{"compound": "Ag1 In12 Sr4", "space_group": "Im-3m", "method": "r²SCAN", "small-sphere absorption in water over the 400–700 nm range [μm²/μm³]": 16, "small-sphere absorption in water over the 700–1350 nm range [μm²/μm³]": 2.7}
{"compound": "Mo5 Ta1", "space_group": "C2/m", "method": "r²SCAN", "small-sphere absorption in water over the 400–700 nm range [μm²/μm³]": 9.4, "small-sphere absorption in water over the 700–1350 nm range [μm²/μm³]": 4.1}
{"compound": "Pt15 Sn4 Zn1", "space_group": "P4/mmm", "method": "r²SCAN", "small-sphere absorption in water over the 400–700 nm range [μm²/μm³]": 9.9, "small-sphere absorption in water over the 700–1350 nm range [μm²/μm³]": 2.3}
{"compound": "Ga3 In12 Sn1", "space_group": "Pmmm", "method": "r²SCAN", "small-sphere absorption in water over the 400–700 nm range [μm²/μm³]": 3.6, "small-sphere absorption in water over the 700–1350 nm range [μm²/μm³]": 1.1}
{"compound": "Al3 Ir2 Ni1 Zr3", "space_group": "P-62m", "method": "r²SCAN", "small-sphere absorption in water over the 400–700 nm range [μm²/μm³]": 12, "small-sphere absorption in water over the 700–1350 nm range [μm²/μm³]": 4.1}
{"compound": "Zr2SbAs", "space_group": "R3m", "method": "r²SCAN", "small-sphere absorption in water over the 400–700 nm range [μm²/μm³]": 14, "small-sphere absorption in water over the 700–1350 nm range [μm²/μm³]": 5.0}
{"compound": "Ru2HfIn", "space_group": "P4/mmm", "method": "r²SCAN", "small-sphere absorption in water over the 400–700 nm range [μm²/μm³]": 9.5, "small-sphere absorption in water over the 700–1350 nm range [μm²/μm³]": 7.3}
{"compound": "CaIr4Zn8", "space_group": "I4/mmm", "method": "r²SCAN", "small-sphere absorption in water over the 400–700 nm range [μm²/μm³]": 26, "small-sphere absorption in water over the 700–1350 nm range [μm²/μm³]": 6.5}
{"compound": "As1 Co1 La1 N1", "space_group": "P4/nmm", "method": "r²SCAN", "small-sphere absorption in water over the 400–700 nm range [μm²/μm³]": 9.6, "small-sphere absorption in water over the 700–1350 nm range [μm²/μm³]": 7.5}
{"compound": "C1 Hf1 Te1 Zr1", "space_group": "P63mc", "method": "r²SCAN", "small-sphere absorption in water over the 400–700 nm range [μm²/μm³]": 18, "small-sphere absorption in water over the 700–1350 nm range [μm²/μm³]": 5.9}
{"compound": "InGaBi", "space_group": "P21/m", "method": "r2SCAN+rVV10", "small-sphere absorption in water over the 400–700 nm range [μm²/μm³]": 5.7, "small-sphere absorption in water over the 700–1350 nm range [μm²/μm³]": 1.7}
{"compound": "Au2 Ge1 Si1 Y2", "space_group": "P3m1", "method": "r²SCAN", "small-sphere absorption in water over the 400–700 nm range [μm²/μm³]": 18, "small-sphere absorption in water over the 700–1350 nm range [μm²/μm³]": 1.9}
{"compound": "Be2 H8 Na1 Pu1", "space_group": "P-3", "method": "r²SCAN", "small-sphere absorption in water over the 400–700 nm range [μm²/μm³]": 2.3, "small-sphere absorption in water over the 700–1350 nm range [μm²/μm³]": 3.4}
{"compound": "Ga1 Hf4 P1", "space_group": "I422", "method": "r²SCAN", "small-sphere absorption in water over the 400–700 nm range [μm²/μm³]": 14, "small-sphere absorption in water over the 700–1350 nm range [μm²/μm³]": 5.5}
{"compound": "Ag2 Pd1 Y1", "space_group": "I4/mmm", "method": "r²SCAN", "small-sphere absorption in water over the 400–700 nm range [μm²/μm³]": 16, "small-sphere absorption in water over the 700–1350 nm range [μm²/μm³]": 6.3}
{"compound": "Nb1 Ru2 Ti1", "space_group": "Fm-3m", "method": "r²SCAN", "small-sphere absorption in water over the 400–700 nm range [μm²/μm³]": 6.5, "small-sphere absorption in water over the 700–1350 nm range [μm²/μm³]": 4.9}